First-principles data

## a W vacancy near the interface of amorphous Al2O3 on monolayer WSe2, 3.2 Å into the monolayer WSe2 from interface 2, at a site bonded to 6 Se, Fermi level at the VBM of monolayer WSe2, against bcc W
HISS results
remark: one site in one model; a hybrid's energy for a metal is a doubtful reference; not checked against measurements
formation energy (q = +1): 6.23 eV
formation energy (q = 0): 6.13 eV

## α-cristobalite SiO$_{2}$(101) surface with 4.9 single silanol groups per nm², surface O atom (bonded to Si, and to Sb of the adsorbate; 0.4 Å below the adsorbate-free surface's top heavy atom) beside the adsorbed product of the step O-Sb(OEt)2* + Sb(SiMe3)3 → O-Sb(OEt)(Sb(SiMe3)2)* + SiMe3(OEt) (earlier: Sb(OEt)3 binds at O-H and loses OEt as EtOH), θ = 0.61 nm⁻²
r2SCAN+rVV10 results
remark: the product may have lower forms
r(O-Si): 1.60 Å
O(surface)-Sb(adsorbate) bond distance: 1.96 Å

## GaInZnO$_{4}$ [R3m], point defect Ce$_{Ga}$, ordered structure, +1 charge state
r2SCAN + T-matrix results
remark: not checked against measurements; the defect's scattering is probably a little low; a charged defect's resonance can depend on the cell's size; the real, disordered material conducts heat much less well
lowest resonance frequency in phonon scattering from the phase shifts, including broad resonances: 2.3 THz

## wurtzite GaN [P6$_{3}$mc], F$_{i}$–Li$_{Ga}$ center, spin magnetic moments of 0 and 1 μB in charge states +1 and 0, respectively
DD-r2SCAN results
remark: the same atoms are lower as another defect; the spin is unsure; may be a broken-symmetry spin state
(+/0) charge transition level above the VBM: 0.68 eV
(+/0) charge transition level below the CBM: 3.01 eV

## fluorinated bixbyite Y$_{2}$O$_{3}$(111) slab with 3.1 bridge-site F atoms per nm² of surface, C atom (in C5HF6O2; bonded to 3 F and C; C-F 1.33 to 1.38 Å, C-C 1.53 Å) of reacted hexafluoroacetylacetone (enol) (split into C5HF6O2 (on Y) and H (on O)), θ = 0.52 nm⁻²
r2SCAN ΔSCF on r2SCAN+rVV10 geometries results
remark: its lab check passed, but had no case like this; other products may be lower; less sure, as electrons probably drifted into a level that the hole pulls down
E$_{B}$(C 1s) (adsorbate-free surface E$_{vac}$ = 0, calibrated to one experimental line): 297.71 eV

## amorphous Si$_{2}$N$_{2}$O surface with 1.7 NH$_{2}$/nm², 3.4 OH/nm² and 3.4 NH/nm², etch step (*NH)(*O)SiF2 + HF(g) + HF(g) → (*NH)SiF3 + *OH + HF(g) (HF breaking the Si-O back bond, with a second HF as the proton's relay; once the site has reacted with 1 HF), the Si atom with initial neighbours F 1.58 Å, F 1.60 Å, O 1.62 Å, N 1.68 Å, cleaving its 1.62 Å bond, 1.18 nm² slab cell
RPBE//r2SCAN+rVV10 results
remark: r2SCAN+rVV10 missed its lab check on barriers; a higher saddle may lie on the way; its edge-sharing tetrahedra may be unusually reactive; one patch of a glass that a learned potential made; one site of one small amorphous model; the saddle covers only a later part of the step; the saddle covers only part of the step; the surface is metastable, as it has a lower form
reverse barrier from the adsorbed products: 1.42 eV

## hydroxylated bixbyite In2O3(111), with 3.4 bridging OH per nm², surface O atom (bonded to H and In, and to In of the adsorbate; 0.7 Å above the adsorbate-free surface's top heavy atom) beside the adsorbed product of the step O-H* + InMe3 → O-InMe2* + CH4, coverage 0.56 per nm²
PBEsol ΔSCF on r2SCAN+rVV10 geometries results
remark: its lab check passed, but had no case like this; the product may have lower forms
E$_{B}$(O 1s) (adsorbate-free surface E$_{vac}$ = 0, calibrated to one experimental line): 535.69 eV
binding energy offset of the oxygen 1s photoemission peak from the substrate's own peak: 1.64 eV

## amorphous Ga-Zn oxide (Ga:Zn = 2:1), O atom (bonded to 2 Ga and 1 Zn; 3.19 Å from the defect) at an O vacancy (charge +2; the missing O was bonded to 2 Ga and 2 Zn; nearest metals Ga at 2.1 Å, Ga at 2.3 Å, Zn at 2.4 Å, Zn at 2.7 Å and Ga at 3.6 Å)
LAK on r2SCAN geometries results
remark: such values missed their lab check; a learned potential made the glass
¹⁷O NMR quadrupolar coupling parameter C_Q: 3.50 MHz

## amorphous In-Ga oxide (In:Ga = 2:1), O atom (bonded to 2 In and 1 Ga at 1.84 to 2.15 Å), defect-free, quenched sample 6
r²SCAN results
remark: such values missed their lab check; a learned potential made the glass
¹⁷O NMR quadrupolar coupling parameter C_Q: 5.09 MHz
EFG tensor asymmetry: 0.37

## monolayer of MoS2, then modified (S replaced by 2 O: 5.7 per nm²), recoil ejection of SO2 from the surface, single trajectory, 1.678 eV kick to the whole SO$_{2}$ group along the outward normal (2 S-O surface bonds, S 0.71 Å below the topmost atom), 1.40 nm² cell at 0 K, fragment taken as the kicked atoms with the ligands they carried, less any lost on the way
r2SCAN molecular dynamics results
remark: may be off, as the trajectory didn't conserve energy well
kinetic energy associated with the fragment's normal velocity at 35.04 fs: 0.19 eV
kinetic energy associated with the fragment's normal velocity at 248.04 fs: 0.26 eV
kinetic energy associated with the fragment's normal velocity at 305.03 fs: 0.25 eV
kinetic energy associated with the fragment's normal velocity at 368.03 fs: 0.20 eV
kinetic energy associated with the fragment's normal velocity at 437.03 fs: 0.12 eV
kinetic energy associated with the fragment's normal velocity at 512.03 fs: 0.12 eV

## homogeneous gas reaction in which TiH$_{3}$I and AlH$_{3}$ swap ligands to yield TiH$_{4}$ and AlH$_{2}$I
collision-limit rate theory on PBE0-D3(BJ)//ωB97X-D3(BJ) results
remark: not checked against measurements; no saddle was found, and the real rate may be far lower; the pair may be trapped as a complex
log10 of an upper limit on the rate constant (cm³ molecule⁻¹ s⁻¹) at 100 °C in the high-pressure limit: -16.1
log10 of an upper limit on the rate constant (cm³ molecule⁻¹ s⁻¹) at 200 °C in the high-pressure limit: -14.7
log10 of an upper limit on the rate constant (cm³ molecule⁻¹ s⁻¹) at 300 °C in the high-pressure limit: -13.7
log10 of an upper limit on the rate constant (cm³ molecule⁻¹ s⁻¹) at 400 °C in the high-pressure limit: -13.1

## a-In-Zn-O (cation ratio In:Zn = 1:2), Zn atom (bonded to 4 O; 3.76 Å from the defect) at an O vacancy (charge +2; the missing O was bonded to 2 In and 2 Zn; nearest metals Zn at 2.2 Å, In at 2.5 Å, Zn at 2.6 Å, In at 2.6 Å and Zn at 3.3 Å)
r²SCAN results
remark: not checked against measurements; a learned potential made the glass; without the cell's charged background, about 0.2 eV higher per unit of positive charge; with the core hole its sign may differ
initial-state Zn 1s core-level binding energy shift relative to the Zn average in the defect-free film: 0.15 eV
initial-state Zn 1s core-level shift (CLS) from the same atom's binding energy in the pristine structure: 0.14 eV